Computed values

TiSi2 in Fddd, C54 structure, axes b < a < c, in compression along [010], other stresses relaxed; r²SCAN (remark: past the first instability in r2SCAN); E_strain at 14% compressive strain: 352.2 meV atom⁻¹; E_strain at 14.6% compressive strain: 383.9 meV atom⁻¹; E_strain at 15.3% compressive strain: 421.7 meV atom⁻¹; E_strain at 15.6% compressive strain: 440.6 meV atom⁻¹; E_strain at 16% compressive strain: 459.2 meV atom⁻¹
AlN in P63mc, ordered alloy with Si on 1 of 8 Al sites, wurtzite structure, neutral Al7SiN8 cell of symmetry P3m1, in shear on (10-10) along [-12-10], other stresses relaxed; r²SCAN; energy increase ΔE relative to the unsheared crystal at 21% shear strain: 145.1 meV atom⁻¹; energy increase ΔE relative to the unsheared crystal at 24.5% shear strain: 188.0 meV atom⁻¹; energy increase ΔE relative to the unsheared crystal at 28% shear strain: 231.3 meV atom⁻¹
Si in Fd3̄m, ordered alloy formed by replacing 1 out of every 8 Si atoms with As, P4̄3m Si₇As cell, zero net charge, (111)[112̄] shear deformation with all other strains free to relax; r²SCAN; energy increase ΔE relative to the unsheared crystal at 1.4% shear strain: 0.4 meV atom⁻¹; energy increase ΔE relative to the unsheared crystal at 3.5% shear strain: 2.2 meV atom⁻¹; energy increase ΔE relative to the unsheared crystal at 7% shear strain: 7.4 meV atom⁻¹; energy increase ΔE relative to the unsheared crystal at 10.5% shear strain: 15.4 meV atom⁻¹; energy increase ΔE relative to the unsheared crystal at 14% shear strain: 25.7 meV atom⁻¹; energy increase ΔE relative to the unsheared crystal at 17.5% shear strain: 39.3 meV atom⁻¹
TaN in P-6m2, WC-type structure, in biaxial tension in (10-10), equal strains in the plane, free along its normal; r²SCAN; strain energy at 12% biaxial strain: 585.1 meV atom⁻¹; strain energy at 14% biaxial strain: 750.0 meV atom⁻¹; strain energy at 16% biaxial strain: 919.5 meV atom⁻¹; strain energy at 17% biaxial strain: 1004.1 meV atom⁻¹; strain energy at 18% biaxial strain: 1085.4 meV atom⁻¹
BAs in F-43m, in tension along [111], other stresses relaxed; r²SCAN; E_strain at tensile strain ε = 1%: 1.5 meV atom⁻¹; E_strain at tensile strain ε = 2.5%: 8.8 meV atom⁻¹; E_strain at tensile strain ε = 5%: 33.4 meV atom⁻¹; E_strain at tensile strain ε = 7.5%: 71.2 meV atom⁻¹; E_strain at tensile strain ε = 10%: 119.5 meV atom⁻¹; E_strain at tensile strain ε = 12.5%: 174.9 meV atom⁻¹
GaAs in F4̄3m, ordered alloy formed by replacing 1 out of every 4 As atoms with Sb, P4̄3m Ga₄As₃Sb cell, zero net charge, (111)[112̄] shear deformation with all other strains free to relax; r²SCAN; energy increase ΔE relative to the unsheared crystal at 21% shear strain: 94.4 meV atom⁻¹; energy increase ΔE relative to the unsheared crystal at 24.5% shear strain: 122.5 meV atom⁻¹; energy increase ΔE relative to the unsheared crystal at 28% shear strain: 152.0 meV atom⁻¹; energy increase ΔE relative to the unsheared crystal at 31.5% shear strain: 182.3 meV atom⁻¹; energy increase ΔE relative to the unsheared crystal at 35% shear strain: 212.1 meV atom⁻¹; energy increase ΔE relative to the unsheared crystal at 38.5% shear strain: 241.7 meV atom⁻¹